According to GGA-PBEsol, Cd3InTa2Pd18 [I4mm] has an energy of formation of -0.42 eV per atom.